Task: estimate the PET-MAD-S 1.6 (machine-learned potential) result for HgCd3S2Se2 (R3m, #160) (ε_biax = +2% in the (10-10) plane) (remark: without LO-TO splitting).
Answer: highest-frequency Γ mode without LO–TO splitting 274 cm^-1